Formula  Symmetry  System  Theory  Result
α-uranic oxide  P-3m1, no. 164  ion: O, by: vacancy  the learned potential PET-OMat (on structures that it relaxed and DFT didn't)  migration barrier for O by vacancies, by a learned potential 0.01 eV
rhombohedral calcium monouranate  -  ion: O, by: vacancy  the learned potential PET-OMat (on structures that it relaxed and DFT didn't)  migration barrier for O by vacancies, by a learned potential 0.14 eV; migration barrier for O by vacancies in all three directions, by a learned potential 3.22 eV